Simulation summary

Formula; Space group; Case; Method; Remark; Result; measured
cadmium mercury zinc selenide (Cd3HgZn2Se6); Cm, #8; fixed Cd3HgZn2S6 cell; LAK; -; direction-averaged hole mass m_h (harmonic mean) 0.324 m₀; -
PbZnSeTe; Fmmm; -; PET-OMat-S (machine-learned potential); -; lowest zone-center optical phonon frequency (negative if imaginary) -48.16 cm-1; -
MgSiO3 (magnesium metasilicate); R3c, #161; -; DFT (PBE); -; θ_D^el 960.0 K; MgSiO3 (enstatite, Pbca): Debye temperature 719 K
magnesium zinc oxide (Mg4Zn3O7); R-3m, #166; R-3m ordering, 43% unlike pairs; vdW-DF2; doubtful: it includes the strain energy of another functional's geometry; energy relative to the R3m ordering -2.030 meV/atom; -